Within r²SCAN+rVV10, a regular Si-O bond near the interface of orthorhombic Hf0.5Zr0.5O2(100) on amorphous SiO2 (0.6 Å into the amorphous SiO2 from interface 1, total charge 0, reaction: among the atoms of Si-O + NH3, a step that breaks Hf-O, Hf-O and N-H and forms Hf-O and O-H) (remark: one path at one site in one model; a more direct path may be much lower; not checked against measurements) is found to have a forward energy barrier of 2.72 eV and an activation energy of the reverse reaction of 0.24 eV.

Within RPBE, an As dangling bond (backed by two Ga and one In) near the interface of Al2O3 on In0.5Ga0.5As(110) (1.1 Å into the In0.5Ga0.5As from interface 2, the lower (110) face of In0.5Ga0.5As against Al2O3, total charge 0, reaction: As-H → bare As + H on a nearby anion) (remark: one path at one site in one model; an end point may not be fully relaxed; more than one step, with one saddle converged; the path dips below its start; not checked against measurements) is found to have a forward energy barrier of 0.96 eV.

a Ge DB backed by three Ge atoms near the Ge(110)/GeO$_2$ interface (0.8 Å into the Ge from interface 2, total charge 0, reaction: Ge• + H2 → Ge-H + H) was studied in LC-ωPBE (remark: one path at one site in one model; the released atom ends up bonded, not free; not checked against measurements), where its forward energy barrier equals 1.17 eV, its activation energy of the reverse reaction equals 0.97 eV and its ΔE$_{rxn}$ equals 0.20 eV.

Within r²SCAN+rVV10, an As dangling bond on an As–As pair whose other back-bonds go to two Ga, near the Al$_2$O$_3$/As-terminated GaAs(001) interface (1.2 Å into the GaAs from interface 1, the upper As-terminated (001) face of GaAs against Al2O3, total charge 0, reaction: As• + H2O → As-OH + H) (remark: one path at one site in one model; the released atom ends up bonded, not free; not checked against measurements) is found to have a forward energy barrier of 0.87 eV, an activation energy of the reverse reaction of 0.95 eV and a ΔE$_{rxn}$ of -0.08 eV.

a C adatom sitting over a second-layer C, with a dangling bond and three Si back-bonds, near the SiO$_2$ interface on polar 4H-SiC faces (0.5 Å into the amorphous SiO2 from interface 1, the Si face, (0001), of 4H-SiC against SiO2, total charge +1, reaction: among the atoms of C-H + H in a bond of the channel, a step that breaks C-H, Si-C and Si-H and forms C-Si and C-H) was studied in HSE06 hybrid DFT (remark: one path at one site in one model; a more direct path may be much lower; this method missed its lab check), where its forward energy barrier equals 1.01 eV and its activation energy of the reverse reaction equals 3.52 eV.

an O₂Si-back-bonded Si dangling bond near the SiO$_2$/Si(111) interface (1.4 Å into the amorphous SiO2 from interface 1, total charge 0, reaction: Si-H + H′2 → Si-H′ + HH′) was studied in HISS (remark: one path at one site in one model; the same calculation in HSE06 missed its lab check), where its forward energy barrier equals 2.22 eV, its activation energy of the reverse reaction equals 2.23 eV and its ΔE$_{rxn}$ equals 0.00 eV.

Within HISS, a Si DB backed by three Si atoms near the Si(001)/Al$_2$O$_3$ interface (0.9 Å into the Si from interface 1, the upper (001) face of Si against Al2O3, total charge 0, reaction: Si-H + NH3 → Si-NH2 + H2) (remark: one path at one site in one model; an end point may not be fully relaxed; more than one step, with one saddle converged; the path dips below its start; not checked against measurements) is found to have a forward energy barrier of 1.00 eV.

Within HSE06 hybrid DFT, an O vacancy near the interface of a SiO$_2$ layer on the polar faces of Al$_{0.25}$Ga$_{0.75}$N (3.0 Å into the amorphous SiO2 from interface 1, the metal face, (0001), of Al0.25Ga0.75N against SiO2, total charge 0, reaction: Si-Si + H2O → Si-OH + H-Si) (remark: one path at one site in one model; the molecule starts bonded to another atom; may include a change elsewhere in the stack; more than one step, with one saddle converged; not checked against measurements) is found to have a forward energy barrier of 3.48 eV.

a Si dangling bond bonded to two Si atoms and one Ge atom near the SiO$_2$/strained Si$_{0.5}$Ge$_{0.5}$(001) interface, Si$_{0.5}$Ge$_{0.5}$ at the in-plane lattice constant of Si (0.8 Å into the Si0.5Ge0.5 from interface 2, total charge +1, reaction: Si-H + H in a bond of the channel → bare Si + H2) was studied in HISS (remark: one path at one site in one model; the H2 is bound to the site; the reactants have a lower arrangement; the same calculation in HSE06 missed its lab check), where its forward energy barrier equals 0.95 eV and its ΔE$_{rxn}$ equals 0.54 eV.

Within HSE06 hybrid DFT, a regular Hf-O bond near the interface of orthorhombic HfO2(100) on amorphous SiO2 (0.6 Å into the orthorhombic HfO2 from interface 1, total charge 0, reaction: Hf-O + H2O → Hf-OH + H-O) (remark: one path at one site in one model; a route with other bond changes is lower; not checked against measurements) is found to have a forward energy barrier of 0.99 eV and an activation energy of the reverse reaction of 0.83 eV.

a Si DB backed by three Si atoms near the Si(001)/HfO$_2$ interface (0.6 Å into the Si from interface 1, the upper (001) face of Si against HfO2, total charge 0, reaction: Si-F + H2O → Si-OH + HF) was studied in r²SCAN+rVV10 (remark: one path at one site in one model; the bonds that change differ from those named; an end point may not be fully relaxed; not checked against measurements), where its forward energy barrier equals 0.93 eV.

regular O atom near the a-HfO$_2$/a-InGaZnO$_4$ interface (5.6 Å into the amorphous HfO2 from interface 2, total charge +1, reaction: O-H → H on another O, sought towards the channel's middle) was studied in HSE06 hybrid DFT (remark: one path at one site in one model; not checked against measurements), where its forward energy barrier equals 1.16 eV, its activation energy of the reverse reaction equals 1.58 eV and its ΔE$_{rxn}$ equals -0.43 eV.

a single oxygen vacancy near the interface between (100)-oriented orthorhombic Hf$_{0.5}$Zr$_{0.5}$O$_2$ and the amorphous Al$_2$O$_3$ beneath it (2.3 Å into the amorphous Al2O3 from interface 1, total charge 0, reaction: the O vacancy + H2 → 2 H on its cations) was studied in HSE06 hybrid DFT (remark: one path at one site in one model; not checked against measurements), where its forward energy barrier equals 0.89 eV, its activation energy of the reverse reaction equals 2.05 eV and its ΔE$_{rxn}$ equals -1.16 eV.

an intact Si–O bond close to the SiO$_2$/Ge(001) interface (1.8 Å into the amorphous SiO2 from interface 1, total charge 0, reaction: Si-O + H2 → Si-H + H-O) was studied in HSE06 hybrid DFT (remark: one path at one site in one model; may include a change elsewhere in the stack; not checked against measurements), where its forward energy barrier equals 2.37 eV, its activation energy of the reverse reaction equals 1.27 eV and its ΔE$_{rxn}$ equals 1.10 eV.